Calculated properties

We ran rev-vdW-DF2 on the decomposition of surface-bound Mo(PF3)3 to surface-bound Mo(PF3)2 and PF3 on silicon-terminated Mo3Si(110) (remark: this method puts whole depositions too far uphill) and found that its ΔE of reaction with adsorbates at infinite separation is 0.13 eV.
We ran r2SCAN+rVV10 on the etch step ClF3(g) → Cl (on 3 Ru) + F (on 2 Ru) + 2 F (each on 3 Ru) (ClF3 breaking its Cl-F bond) on adsorbate-free Ru(0001) (1.01 nm² cell) (remark: not checked against measurements) and found that its reaction energy relative to the separated reactants is -10.22 eV.
When the etch step (*Si)GeH3 → *SiH + GeH2(g) (GeH2 leaving) on Si(111) with one H on each top Si atom (1.15 nm² cell) is calculated with r2SCAN+rVV10 (remark: this method missed its lab check on desorption), the ΔE to the separated products is 2.29 eV.
When the etch step *WBr + *Br → WBr2(g) (the W is an adatom, and takes Br from the terrace) on W(110) with 0.9 Br per nm² on its terrace (1.13 nm² cell) is calculated with r2SCAN+rVV10 (remark: not checked against measurements; the initial surface has a lower form), the surface reaction energy before product desorption is -0.09 eV.
We ran rev-vdW-DF2 on the reaction Ta(CH3)3(NH3)Cl2* → Ta(CH3)2(NH3)Cl2* + CH3* on N-terminated ε-TaN(10-11) (remark: this method puts whole depositions too far uphill) and found that its ΔE of reaction with adsorbates at infinite separation is -1.29 eV.
When the reaction O-H* + Hf(OiPr)4 → O-Hf(OiPr)3* + iPrOH (Hf(OiPr)4 = tetraisopropoxohafnium) at a full inhibitor layer of bis(dimethylamino)dimethylsilane (bound by SiMe2(NMe2)2 + H* → SiC4H12N* + C2H7N; 2.1 per nm²), less one molecule per cell, on amorphous SiO2 surface with an OH density of 4.1 nm⁻² (1.45 nm² cell) is calculated with HSE06-D3(BJ)//r2SCAN+rVV10 (remark: not checked against measurements; one patch of a glass that a learned potential made; the reference layer relaxed to a lower form; the separated products may be too high; the slab has a lower form), the reaction energy to the fully separated products, referenced to the separated reactants is -0.98 eV.
We ran RPBE//rev-vdW-DF2 on the reaction Ti(N(CH3)2)2(NH)* → Ti(N(CH3)2)(NH)* + N(CH3)2* on N/Ti-terminated TiN(100) (remark: this method puts whole depositions too far uphill) and found that its ΔE of reaction with adsorbates at infinite separation is 1.06 eV.
When SiCl3N(CH3)2* dissociation to SiCl2N(CH3)2* + Cl* on Si-terminated PtSi(011) (cell axes ordered b < a < c) is calculated with RPBE//rev-vdW-DF2 (remark: not checked against measurements), the ΔE of reaction with adsorbates at infinite separation is -1.52 eV.
When the reaction Rh(Me-amd)(CO)2* → Rh(Me-amd)(CO)* + CO* on Al/Rh-terminated RhAl(110) (Me-amd: N,N'-dimethylacetamidinate) is calculated with RPBE//rev-vdW-DF2 (remark: this method puts whole depositions too far uphill), the ΔE of reaction with adsorbates at infinite separation is -0.70 eV.
We ran RPBE//r2SCAN+rVV10 on the etch step HF(g) → F (on 2 Sr) + H (on 1 O) (HF splitting its H-F bond, starting over Sr and O) on clean tetragonal SrTiO3(001) with SrO as the outermost layer (1.21 nm² cell) (remark: not checked against measurements) and found that its reaction energy relative to the separated reactants is -1.94 eV.
When the reaction MoOF4 → MoOF3* + F* (with one of the surface's OH pulled off it and onto the Mo) on amorphous Al2O3 surface with an OH density of 7.2 nm⁻² (1.11 nm² cell) is calculated with rev-vdW-DF2//r2SCAN+rVV10 (remark: not checked against measurements; one patch of a glass that a learned potential made; the slab has a lower form), the E(adsorbed products) − E(separated reactants) is -1.89 eV.
We ran optB88-vdW//rev-vdW-DF2 on the surface reaction CH2CH* + O* ⟶ CH2C* + OH* on the Ir(111) slab (remark: not checked against measurements) and found that its ΔE of reaction with adsorbates at infinite separation is -0.14 eV.
We ran optB88-vdW//rev-vdW-DF2 on the reaction MoCp(NO)* → Mo(NO)* + (Cp)* on Mo(321) (remark: this method puts whole depositions too far uphill; a ligand is bound by another atom than usual) and found that its ΔE of reaction with adsorbates at infinite separation is -0.43 eV.
When the reaction CpH* → (Cp)* + H* on Ru/Si-terminated CsCl-type RuSi(110) is calculated with RPBE//rev-vdW-DF2 (remark: not checked against measurements), the ΔE of reaction with adsorbates at infinite separation is 0.39 eV.
We ran optB88-vdW//rev-vdW-DF2 on the surface step SiO(ads) → O(ads) + Si(ads) on CoSi2(111) with Si termination (remark: not checked against measurements) and found that its ΔE of reaction with adsorbates at infinite separation is 0.82 eV.
When SiI3OH* → SiI2OH* + I* on the Si-terminated (10-11) surface of hexagonal MoSi2 is calculated with r2SCAN+rVV10//rev-vdW-DF2 (remark: not checked against measurements; the surface itself rearranges), the ΔE of reaction with adsorbates at infinite separation is -1.68 eV.
We ran r2SCAN+rVV10 on the reaction [C4H9S]* + MoO2Cl2 → Cl* + [C4H9S]MoO2Cl at a full inhibitor layer of butanethiol (bound by BuSH → C4H9S* + H*; 0.8 per nm²) on bare amorphous HfO2 (1.19 nm² cell) (remark: not checked against measurements; one patch of a glass that a learned potential made) and found that its reaction energy to the fully separated products, referenced to the separated reactants is -0.28 eV.
We ran rev-vdW-DF2 on the reaction SiHCl2* → SiCl2* + H* on Si-terminated NiSi2(111) (remark: not checked against measurements) and found that its ΔE of reaction with adsorbates at infinite separation is 0.19 eV.
We ran r2SCAN+rVV10 on the reaction O-H* + MoCl5 → O-MoCl4* + HCl on a-Si2N2O with mixed termination (1.7 NH2 + 3.4 OH + 3.4 NH per nm²) (1.18 nm² cell) (remark: not checked against measurements; its edge-sharing tetrahedra may be unusually reactive; one patch of a glass that a learned potential made; the slab has a lower form) and found that its E(adsorbed products) − E(separated reactants) is -0.83 eV, its reaction energy to the fully separated products, referenced to the separated reactants is -0.78 eV and its byproduct desorption energy, E_des is 0.05 eV.
When the N-transfer step from adsorbed HCN to the Co(0001) surface, HCN* → CH* + N* is calculated with RPBE//rev-vdW-DF2 (remark: not checked against measurements), the ΔE of reaction with adsorbates at infinite separation is 0.16 eV.
When decomposition of surface-bound cyclo[CH(SiH2)CHCHCHCH] to surface cyclopentadienyl and surface SiH2 on TaSi2(10-12) terminated by Si is calculated with RPBE//rev-vdW-DF2 (remark: not checked against measurements), the ΔE of reaction with adsorbates at infinite separation is 0.14 eV.
We ran optB88-vdW//rev-vdW-DF2 on bond scission in adsorbed C2H2 to give 2 CH* on Ni(111) (remark: not checked against measurements) and found that its ΔE of reaction with adsorbates at infinite separation is 0.28 eV.
When the reaction Si-N + NH3 → Si-NH2 + H-N of one molecule with one Si-N bond in glassy Si3N4 (at one 1.74 Å bond picked as typical, with the attacked Si bonded to 4 N, and the leaving N to 3 Si at angles of 118° and 124° to the bond) is calculated with r2SCAN on r2SCAN+rVV10 geometries (remark: the same calculation in r2SCAN+rVV10 missed its lab check on reaction energies; a learned potential made the glass; other bonds change too; the attacked bond doesn't fully break), the ΔE_r with respect to the isolated gas molecule and the empty glass host (exothermic if < 0) is 2.80 eV.
When the reaction Hf(OtBu)4 → Hf(OtBu)3* + OtBu* (Hf(OtBu)4 = tetrakis(tert-butoxo)hafnium) at a full inhibitor layer of acetylacetone (enol) (bound by Hacac → C5H7O2* + ½ H2; 2.7 per nm²), less one molecule per cell, on bare copper(111) (1.48 nm² cell) is calculated with rev-vdW-DF2//r2SCAN+rVV10 (remark: not checked against measurements; a product has no bond to the surface, and might desorb; includes a rearrangement of the surface; the inhibitors move aside, over an unknown barrier), the E(adsorbed products) − E(separated reactants) is -1.67 eV.